clean (0001)-oriented β-Si₃N₄ surface, etch step CCl4(g) → CCl3 (near the surface, with no covalent bond to it) + Cl (on 1 Si), where the CCl3 is held as a cation (CCl4 breaking its C-Cl bond), cell area 1.50 nm² / r2SCAN+rVV10 (remark: the surface is metastable, as it has a lower form; charges from the smooth valence density) / q_Bader summed over the atoms from the gas (adsorbed product state) -0.38 e
noncrystalline SiO₂ surface with 4.1 OH per 100 Å², etch step (*O)2Si(OH)2 + H2O(g) → (*O)Si(OH)3 + *OH (H2O breaking the Si-O back bond; once the site has reacted with 1 H2O), Si center with Si-O distances of 1.61, 1.63, 1.63 and 1.63 Å before reaction, 1.63 Å bond cleaved, 1.45 nm² simulation cell / r2SCAN+rVV10 (remark: one patch of a glass that a learned potential made; one site of one small amorphous model; the surface is metastable, as it has a lower form; charges from the smooth valence density) / q_Bader summed over the atoms from the gas (adsorbed product state) -0.10 e